Simulation summary

Bi2TeSeS (space group C2/m) by Hartree-Fock (remark: doubtful: it includes the strain energy of another functional's geometry) → ΔE_mix vs. C2/m Bi2Te2S and C2/m Bi2Se2S 0.235 meV per atom
ordered Bi2Te0.5Se1.5S (space group Cm) by Hartree-Fock (remark: doubtful: it includes the strain energy of another functional's geometry) → ΔE_mix vs. C2/m Bi2Te2S and C2/m Bi2Se2S 2.322 meV per atom